Computed values

β-Si₃N₄, defect pair of Si-site C and an O interstitial, charge -2
functional: r2SCAN
N Bader charge averaged over 2 atoms located 1.5 Å from the center of the defect: -1.85 e
N Bader charge (one atom, 2.2 Å from the defect center): -2.19 e
Si Bader charge averaged over 2 atoms located 2.7 Å from the center of the defect: 3.07 e
Si Bader charge (one atom, 2.8 Å from the defect center): 3.08 e
N Bader charge (one atom, 2.8 Å from the defect center): -2.29 e
Si Bader charge (one atom, 2.9 Å from the defect center): 3.07 e